Simulation summary

compound  symmetry  case  theory  remark  result
4H-silicon carbide  -  Mg_Si-O_C associate, 4H polytype, charge +1, spin 1/2, on the hexagonal site of C and the quasi-cubic site of Si, about C1 symmetry, nucleus: C with 3 Si at 1.85 to 1.86 Å and 1 Mg at 2.16 Å, with the most spin  PBEsol on HSE06 geometries  -  isotropic ¹³C hyperfine coupling a 22.1 MHz; axial ¹³C hyperfine coupling b (A∥ = a + 2b) 31.0 MHz; net spin on the atom (in its Voronoi cell) 0.332 electrons
monoclinic hafnia  P2₁/c  C_O-Zr_Hf associate, charge +3, spin 1/2, on the O site with 3 Hf at a mean 2.08 Å, about C1 symmetry, nucleus: Hf with 6 O at 2.06 to 2.19 Å and 1 C at 2.31 Å, 2.31 Å from the atom with the most spin  HSE  the isotropic part lacks core polarization  principal ¹⁷⁷Hf hyperfine value (smallest in size) 3.73 MHz; principal ¹⁷⁷Hf hyperfine value (middle in size) 8.99 MHz; principal ¹⁷⁷Hf hyperfine value (largest in size) 39.2 MHz
amorphous InGaZnO_x (In/Ga/Zn molar ratio 10/1/1)  -  O atom (bonded to 4 In; 3.57 Å from the defect) at an O vacancy with one H 2.6 Å away (charge -1; as H on metal; the missing O was bonded to 3 In; the metals nearest to the vacant site are In at 1.9 Å, In at 2.2 Å, In at 2.3 Å, In at 2.9 Å and Zn at 3.2 Å)  r²SCAN  not checked against measurements; a learned potential made the glass; it may ionize in a larger cell; metals trap two of the electrons, and in HSE06 such forms are almost never as stable as charge +1; without the cell's charged background, about 0.2 eV higher per unit of positive charge; with the core hole its sign may differ  initial-state O 1s binding-energy shift (relative to its element's mean in the defect-free film) 0.24 eV; initial-state O 1s binding-energy shift (relative to the same atom without the defect) -0.03 eV
gallium zinc oxide (amorphous, 1 Ga per 1 Zn)  -  O atom (bonded to 1 Ga and 3 Zn; to 1 Ga and 2 Zn without the defect; 3.83 Å from the defect) at an O vacancy holding one H (charge +1; as H on metal; the missing O was bonded to 2 Ga and 1 Zn; nearest metals Ga at 1.8 Å, Ga at 2.7 Å, Zn at 3.0 Å, Zn at 3.5 Å and Ga at 3.6 Å)  LAK on r²SCAN geometries  such values missed their lab check; a learned potential made the glass  quadrupole coupling C_Q of ¹⁷O 2.98 MHz
reaction of Ir(CH₂CHCH₂)₃(g) with 3 HCHO(g) to give Ir(s), 3 CH₂CCH₂(g), 3 CO(g) and 9/2 H₂(g)  -  -  RPBE//rev-vdW-DF2  this method missed its lab check, putting depositions too far uphill  electronic reaction energy 3.82 eV; reaction free energy with each gas at 1 bar (200 °C) -1.69 eV; reaction free energy with each gas at 1 bar (300 °C) -2.62 eV; reaction free energy with each gas at 1 bar (400 °C) -3.55 eV
SiCl₄ adsorbed on silicon-terminated PtSi(011) (lattice axes b < a < c) with a precoverage of 5.1 F per nm²  -  periodic surface cell of 1.58 square nanometres  optB88-vdW//rev-vdW-DF2  the same calculation in rev-vdW-DF2 missed its lab check on clean surfaces  adsorption energy (negative if bound) -0.51 eV; change in adsorption energy from the clean surface (positive if weaker) 0.00 eV
gaseous La(NH2)3  -  name: triamidolanthanum  binary-encounter-Bethe (BEB) theory on G0W0 levels//ωB97X-D3(BJ)  not checked against measurements  total electron-impact ionization cross section at 10 eV 0.740 Å²; total electron-impact ionization cross section at 12 eV 2.03 Å²; total electron-impact ionization cross section at 15 eV 4.15 Å²; total electron-impact ionization cross section at 20 eV 7.44 Å²; total electron-impact ionization cross section at 30 eV 11.6 Å²; total electron-impact ionization cross section at 50 eV 15.1 Å²
TiSi2  Cmcm  free-standing 1.78 nm thick (001) film, 10 atomic layers  PBEsol on rescaled r²SCAN geometries  not checked against measurements  excess energy over the bulk crystal (0 K) 0.177 eV/atom; excess energy per nominal surface area (0 K) 1.80 J/m²
TiRu  Pm3̄m  In_Ru, chemical-potential range limited by precipitation of the pure elements or by vacancies forming spontaneously, without other compounds as competing phases  r²SCAN  not checked against measurements  solution energy (Ru-rich, In from bulk In) 2.30 eV; solution energy (Ti-rich, In from bulk In) 0.61 eV
monoclinic ZrO2  P21/c  Pd on Zr's site, net spin 1 μB at charge +1 and 0 μB at charge 0  HISS + one-dimensional multiphonon theory with HSE06 coupling  the same atoms are lower as another defect; the host also self-traps holes; such values missed their lab check badly, and real capture can be far faster  direct multiphonon capture cross-section at 300 K (hole capture at charge 0) 8.3e-15 cm²
hydrogenated silicon-rich silicon nitride (SRN, a-SiN:H, H atomic fraction 13%) represented by Si₅₂N₅₆H₁₆  -  reaction Si-N + HBr → Si-Br + H-N of one molecule with one Si-N bond, for cleavage of one 1.78 Å bond selected for a low saddle-point energy, between the attacked Si (bonded to 3 N, 1 Si) and the leaving N (bonded to 3 Si, at 103° and 113° to the bond)  PBE0-D3(BJ) on r²SCAN+rVV10 geometries  not checked against measurements; the glass is a bond-switching model  energy of the molecule beside the bond before it reacts (relative to the free gas and the empty glass) -0.50 eV
Ta₄N₅  I4/m  O trapped at a vacancy of N, most favorable of the nonequivalent N sites, O surrounded by 5 Ta and 1 N, counting the cost of creating the vacancy, chemical potentials of O from gaseous O₂ and of N from its elemental phase  r²SCAN+rVV10 on rescaled r²SCAN geometries  not checked against measurements  solution energy (without zero-point energy) -1.41 eV; solution energy (with zero-point energy from r2SCAN) -1.39 eV